First-principles data

Calculations on K1 Si7 Y6 (Cmcm, No. 63) with r2SCAN yield a bulk modulus K of 56 GPa. With DD-r²SCANH with spin-orbit coupling, we obtain for cubic double perovskite strontium aluminum tantalate a computed electronic band gap of 6.23 eV.